Calculated properties

Q: What does ωB97M-V//ωB97X-D3(BJ) give for vapor-phase InCl2(AsH3) splitting into neutral InCl2 and AsH3 fragments (remark: not checked against measurements)?
A: The bond dissociation energy at 0 K is 0.35 eV.

Q: What does HSE06 hybrid DFT give for the Nb_i defect in Si (charge +2, spin 3/2, about Td symmetry, nucleus: Si with 4 Si at 2.35 to 2.36 Å, 4.54 Å from the atom with the most spin, mean of 12 alike) (remark: sensitive to the k-mesh)?
A: The net spin on the atom (in its Voronoi cell) is 0.006 electrons, the net p spin on the atom (in its PAW sphere) is -0.002 electrons and the net d spin on the atom (in its PAW sphere) is 0.002 electrons.

Task: estimate the r2SCAN meta-GGA result for near-interface oxygen vacancy in a-Al2O3/a-InGaZnO4 (layer: amorphous InGaZnO4, distance from interface 1: 0.2 Å, bonded atoms: 1 Al + 1 Ga + 1 Zn) (remark: one site in one model; a metastable level in HSE06; the glass itself may hold the carrier; the same calculation in HSE06 missed its lab check).
Answer: transition level above valence band of amorphous InGaZnO4 (+1/0) 1.24 eV

Task: estimate the transition-state theory on RPBE with PBEsol's prefactor result for a single W adatom on Co-substituted Ru(0001) (Co in 1/4 of the top layer) (remark: not checked against measurements; the added element's arrangement is assumed).
Answer: rate per path of hopping in the easiest direction (25 °C) 1.1 s⁻¹, rate per path of hopping in the easiest direction (100 °C) 320 s⁻¹, rate per path of hopping in the easiest direction (250 °C) 220000 s⁻¹ and rate per path of hopping in the easiest direction (400 °C) 8e+06 s⁻¹